DFT results

Crystal  Space group  Functional  Remark  Net moment [μB per atom]
gamma-ZrH  P42/mmc  r2SCAN meta-GGA  -  0.00
PdF4  Cmmm  r2SCAN+rVV10  -  0.00
ordered Cs0.5Rb0.5Au  P-62m  DFT (PBE)  -  0.00
SrSnXe2F6  Fm-3m  r2SCAN meta-GGA  -  0.00
NaRuTeO6  P2/c  r2SCAN+rVV10  -  0.00
K2BaO2  I-42d  HSE06 hybrid DFT  -  0.00
HfBe3B2  P6/mmm  r2SCAN meta-GGA  -  0.00
K3Cr4F12  R-3  r2SCAN+U+rVV10  -  0.79
Rb2CoI4  Fd-3m  r2SCAN+U  the magnetic order is undecided  0.00
ordered Rb0.5Na0.5NiF3  R32  r2SCAN+rVV10  -  0.00
La5S8I15  Cm  r2SCAN meta-GGA  -  0.00
ScMgSi  P4/nmm  r2SCAN meta-GGA  -  0.00